DFT results

With ωB97X-D3(BJ), we obtain for the reactant complex of the gas-phase ligand exchange RuHF4 + BH3 → RuH2F3 + BH2F (quartet) a ΔS with respect to the free reactants at 298 K and 1 bar of -113.0 J/(mol K), a q_Hirshfeld (first reactant fragment) of -0.24 e and a fragment spin population of reactant 1 of 2.09. With ωB97X-D3(BJ), we obtain for an intermediate of the gas-phase ligand exchange PtH2(MeCp)(CH3) + AlH3 → PtH3(MeCp) + AlH2(CH3) (spin multiplicity 1, containing both the breaking and the forming bonds) a ΔS with respect to the free reactants at 298 K and 1 bar of -146.0 J/(mol K), a d(Pt–Al) of the additional bond between the reactants of 2.49 Å, a Mayer bond order of the additional Pt–Al bond between the two reactants of 0.44, a d(H–Al) of the additional bond between the reactants of 2.02 Å, a Mayer bond order of the additional H–Al bond between the two reactants of 0.14 and a q_Hirshfeld (first reactant fragment) of 0.10 e. Calculations on the reactant-side complex along the gas-phase abstraction path from IrCl(CO)3 + SiCl3 to Ir(CO)3 + SiCl4 (doublet spin state) with ωB97X-D3(BJ) yield a ΔS with respect to the free reactants at 298 K and 1 bar of -180.8 J/(mol K), a d(Ir–Si) of the additional bond between the reactants of 2.36 Å, a Mayer bond order of the additional Ir–Si bond between the two reactants of 0.73, a q_Hirshfeld (first reactant fragment) of 0.12 e and a fragment spin population of reactant 1 of 0.81.